{"compound": "CoNi3GeSi", "space_group": "#156", "method": "PET-OMat-S (machine-learned potential)", "Voigt–Reuss–Hill shear modulus [GPa]": 55.96, "aggregate Young's modulus Y (VRH) [GPa]": 153.3, "elastic modulus C11 [GPa]": 313.5, "elastic modulus C12 [GPa]": 212.0, "elastic modulus C13 [GPa]": 104.9, "elastic modulus C33 [GPa]": 310.4}